Computed values

[r²SCAN] CsRb2AgF4 (Imm2) (remark: doubtful: the cell and its end members may not have kept one structure): formation energy referenced to the Immm phases of Cs3AgF4 and Rb3AgF4 = 13.68 meV atom⁻¹
[HISS+SOC] ordered BaAl2Si1.5Sn0.5 (P-4m2, tetragonal): near-Fermi-level density of states (DOS, window half-width ≈ 0.2 eV) = 0.299 states/eV per atom
[MACE-MPA-0 (machine-learned potential)] CdSnSiO5 (C2/c, monoclinic), at 16 gigapascals: atomic volume = 11.3 Å^3/atom
[rVV10] Se (C2/m), at 3 GPa (remark: doubtful: it relaxed to a cell whose proportions differ from the given one's by over 8%; without LO-TO splitting): ω_max(Γ) = 337 cm^-1; vs expt.: Se (trigonal, P3121) at ambient pressure: highest zone-centre phonon = 237 cm⁻¹ (A1 Raman)
[r2SCAN-L] ordered Mg0.25Zn0.25Hg0.5Se0.25Te0.75 (Pmm2, orthorhombic): directionally averaged hole effective mass (harmonic mean) = 0.133 m_0
[PET-OMAD-S (machine-learned potential)] ordered PbS0.8Se0.2 (I4/mmm, tetragonal): Voigt–Reuss–Hill shear modulus = 24.45 GPa, VRH-averaged elastic modulus E = 63.51 GPa, single-crystal elastic constant C11 = 85.17 GPa, single-crystal elastic constant C12 = 61.08 GPa, single-crystal elastic constant C13 = 11.67 GPa, single-crystal elastic constant C33 = 134.0 GPa
[r²SCAN] MgSnSeO6 (P312, trigonal): static relative permittivity = 11.0
[optB88-vdW] Tl2SnMg2Te4 (C2/m) (remark: doubtful: it includes the strain energy of another functional's geometry): E_f = -0.55 eV per atom